surface reaction HCOOH(ads) + F(ads) → HCOO(ads) + HF(ads) on Mo(321) by optB88-vdW//rev-vdW-DF2 (remark: not checked against measurements) → reaction energy with each species adsorbed separately 0.71 eV
β-Si3N4 [P63/m, No. 176], boron dopant on a nitrogen site (B_N), N 2c site on the threefold axis, neutral charge state, B relaxed off-site by PBEsol → shortest B–N distance among the neighbors of B and of its initial site 1.73 Å, k_stretch(B–N) for the N closest to B among those adjacent to it or to its initial site 3.0 eV/Å², distance r(B–Si) to the 3 nearest Si atoms adjacent to B or to its site before relaxation 1.94 Å, k_stretch(B–Si) for the 3 nearest Si neighbouring B or its starting site 13.0 eV/Å²
amorphous In-Ga-Zn oxide (In:Ga:Zn = 5:1:3), O atom (bonded to 3 In; 3.86 Å from the defect) at an O vacancy holding one H (charge +1; as H on metal; the missing O was bonded to 3 In and 1 Zn; nearest metals In at 2.0 Å, In at 2.4 Å, In at 2.5 Å, Zn at 2.9 Å and In at 3.4 Å) by HSE06 on r2SCAN geometries (remark: such values missed their lab check; a learned potential made the glass; the structure isn't a minimum in HSE06) → ¹⁷O C_Q 6.65 MHz
Cl on O's site in amorphous InGaZnO4, charge +1, as a chloride ion, with Cl bonded to Ga at 2.25 Å, Zn at 2.64 Å, Zn at 2.68 Å, In at 2.71 Å by r²SCAN (remark: a learned potential made the glass) → maximum harmonic wavenumber ν̃_max of the defect atoms, host held fixed 302 cm^-1, net atomic charge of that Cl from Bader analysis -0.65 e
monoclinic ZrO2 [P21/c], Te on O's site, in its lowest form at each charge by DD-r2SCAN (remark: not checked against measurements) → relaxation volume for q = +2, EF at the VBM 19.7 Å^3, relaxation volume in charge state +2 with the Fermi level at the conduction band minimum 20.3 Å^3, gradient of formation energy against tensile biaxial strain, (001) plane, charge +2, p-type limit (EF at VBM) -295 meV/%, linear coefficient of E_f(ε) for uniaxial stress in the [100] direction, ε > 0 in tension, charge state +2, εF at the VBM -136 meV/%
single Bi atom on a suspended 1T-PtSe2 monolayer containing a single Pt vacancy, where the adatom comes to rest from above, 2D periodic sheet model with 47 atoms by r2SCAN+rVV10 → HOMO level, with the atom-side vacuum level as zero -4.87 eV, LUMO energy relative to the vacuum level on the atom's side -4.49 eV
1,3-cyclohexadiene/Ru(0001) adsorption system, chd: 1,3-cyclohexadiene by RPBE//rev-vdW-DF2 (remark: the same calculation in rev-vdW-DF2 missed its lab check on binding energies) → ΔG_ads (harmonic approximation, 200 °C, 10 Pa) 0.60 eV, ΔG_ads (harmonic approximation, 300 °C, 10 Pa) 0.88 eV, ΔG_ads (harmonic approximation, 400 °C, 10 Pa) 1.16 eV
cubic Au [Fm-3m, No. 225], stretched along [111], otherwise unconstrained by RPBE (remark: not checked against measurements; in r2SCAN an instability sets in before the peak) → engineering strain corresponding to the ideal tensile strength 15 %
4H-SiC, yttrium dopant on a carbon site (Y_C), Wyckoff 2a site, 4-fold coordinated by Si, mean neighbour distance 1.89 Å by DD-RSH-CAM (remark: a charge may not be stable; an unsure finite-size correction; this method missed its lab check) → (5+/4+) CTL above the VBM 0.14 eV, (5+/4+) CTL below the CBM 3.20 eV
extra H atom at an interstitial site near the amorphous HfO2/amorphous SiO2 interface, 0.5 Å deep in the amorphous SiO2 measured from interface #2, number of bonds: 1 to O for charge +1 e, 1 to Si for charge -1 e by HISS (remark: one site in one model; a metastable level in HSE06; the H stays a proton, with its electrons on the stack's own atoms; the same calculation in HSE06 missed its lab check) → defect level (+1/0) above EV of a-HfO2 6.22 eV, defect level (0/-1) above EV of a-HfO2 3.07 eV
the reaction SiBrCl* → SiCl* + Br* on Si-terminated tetragonal MoSi2(112) by harmonic transition-state theory on RPBE//rev-vdW-DF2 → log10 of the forward rate constant in s⁻¹ at 200 °C 10.5, log10 of the forward rate constant in s⁻¹ at 300 °C 10.8, log10 of the forward rate constant in s⁻¹ at 400 °C 11.1
polar orthorhombic (Pca21) HfO2 with Nd on 6.25% of the cation sites and compensating vacancies on 1.56% of the O sites, stress-free, Hf30Nd2O63 SQS supercell, one configuration by r2SCAN+rVV10 (remark: not checked against measurements) → one third of the trace of the optical dielectric tensor 4.70
amorphous ternary oxide containing indium and zinc in a mole ratio of 1 to 1, In atom (bonded to 5 O; 2.61 Å from the defect) at an O vacancy (charge +2; the missing O was bonded to 4 In; nearest metals In at 2.1 Å, In at 2.3 Å, In at 2.6 Å, In at 2.7 Å and Zn at 3.0 Å) by LAK on r2SCAN geometries (remark: such values missed their lab check, which had only other elements; a learned potential made the glass; includes a lasting rearrangement of the glass) → QCC C_Q for In-115 209 MHz
charge-compensated Al/Si co-doped polar orthorhombic Hf0.5Zr0.5O2 (Pca2_1) with Al on 6.25% and Si on 3.12% of cation sites and vacancies on 1.56% of O sites, stress-free, Zr15Hf14Al2SiO63 SQS supercell, one configuration by r2SCAN+rVV10 (remark: the polar phase is strongly distorted) → orientationally averaged static dielectric constant, clamped cell 28.2, clamped static relative permittivity along a (long axis) 19.6, ε22(0), electronic plus ionic, at fixed strain 27.4, polar-axis (c) static dielectric constant, strain-clamped 37.5
Wulff-shaped particle of brookite (Pbca) TiO2, bare, from bulk and surface energies alone by LDA on r2SCAN+rVV10 geometries (remark: the same calculation in r2SCAN+rVV10 missed its lab check; probably wrong, as the bulk phases come out in the wrong order; rough under about 2 nm) → equivalent sphere diameter above which it is more stable than the rutile (P42/mnm) phase (at that phase's density) 1.5 nm
a-Ga2O3, O atom (bonded to 4 Ga; to 3 Ga without the defect; 3.77 Å from the defect) at an O vacancy holding one H (charge -1; as H on metal; the missing O was bonded to 3 Ga; nearest metals Ga at 1.7 Å, Ga at 1.9 Å, Ga at 2.2 Å, Ga at 2.7 Å and Ga at 3.2 Å) by r²SCAN (remark: not checked against measurements; a learned potential made the glass; metals trap two of the electrons, and in HSE06 such forms are almost never as stable as charge +1; without the cell's charged background, about 0.2 eV higher per unit of positive charge; with the core hole its sign may differ) → O 1s binding energy shift in the initial-state approximation, relative to the O mean in the pristine film -0.11 eV, initial-state ΔBE(O 1s) vs. the same atom without the defect 0.06 eV
zinc-blende ZnS(110) with 1 ML of H2S (one per surface Zn), one-third dissociated into SH and H, band of the S-H stretch of SH2 bonded to Zn (the 4th highest in wavenumber of 6 such; one mode per cell), 1.2 nm² surface cell by PBEsol → harmonic frequency ω 2163 cm^-1
amorphous SiO2 with 4.1 OH per nm², reaction [C5H15N2Si]* + Ru(tmm)(CO)3 → [C5H15N2Si]Ru(tmm)(CO)2* + CO (Ru(tmm)(CO)3 = tricarbonyl(trimethylenemethane)ruthenium) at a full inhibitor layer of tris(dimethylamino)(methyl)silane (bound by SiMe(NMe2)3 + H* → SiC5H15N2* + C2H7N; 1.4 per nm²), less one molecule per cell,, 1.45 nm² cell, gas at 10 Pa by transition-state theory on rev-vdW-DF2//r2SCAN+rVV10 (remark: not checked against measurements; an unconfirmed saddle; one patch of a glass that a learned potential made; the slab has a lower form; with estimated vibrations) → log10 of the net turnover frequency in s⁻¹ at 150 °C, neglecting competing reactions -23.9, log10 of the net turnover frequency in s⁻¹ at 250 °C, neglecting competing reactions -19.6, log10 of the net turnover frequency in s⁻¹ at 350 °C, neglecting competing reactions -16.6
elementary step CH3CH2CH2CH* + * → CH3CH2CH2C* + H* on RuAl(100) with Al termination by RPBE//rev-vdW-DF2 (remark: not checked against measurements) → reaction energy with each species adsorbed separately 0.88 eV
the first transition state in the aqueous cleavage of the Si-H bond of Si(GeH3)2(OH)-H (a cluster model of SiGe) by HF, 3 further explicit waters, etchant at 1 mol/L, associative path; at this point: Si-F forms and 2 H transfers by B3LYP-D4/C-PCM → d(Si–H) for the bond to the leaving group 1.481 Å, modulus of the imaginary frequency ωi 537 cm^-1, r(Si–F, forming) 2.001 Å, entering group–reaction centre–leaving group angle 82 °
AlSb [F-43m], As on Sb's site at the intrinsic stacking fault on (111), charge 0 by HSE06 on r2SCAN geometries (VASP) (remark: not checked against measurements) → ΔE_seg (site adjacent to the fault plane, nearest position, negative = segregation favored) 0.015 eV, minimum segregation energy among sites near the fault, negative if attractive 0.005 eV
the aqueous oxidation of the Ga-As bond of Ga(OH)2(H2O)-AsH2 (a cluster model of GaAs) by Cl2, 3 further explicit waters, etchant at 1 mol/L by ωB97M-V/C-PCM//B3LYP-D4 (remark: this method missed its lab check; includes the metal's uptake of water; the metal may hold too few waters) → Gibbs free energy of association of the separated reactants into the reactant complex at 25 °C -0.5 kJ/mol, G(product complex) − G(separated reactants) at 25 °C -290.9 kJ/mol
monoclinic HfO2(-111) bearing 2.3 terminal and 2.3 bridging OH groups per nm², after uptake of 0.8 HF per nm², 1.31 nm² supercell by r2SCAN+rVV10 (remark: from a provisional projection) → ICOHP_avg,before of retained Hf–O back bonds for surface Hf that ends up bonded to 1 added F -4.87 eV, average Hf-O back-bond ICOHP after surface modification (unbroken bonds, surface Hf with 1 added F) -4.08 eV
zinc blende GaN doped with 8.33% Y on the cation sites, stress-free, Ga44Y4N48 SQS supercell, one configuration by PBEsol (remark: the same calculation in HSE06 missed its lab check) → calculated band gap (counting any defect levels) 1.78 eV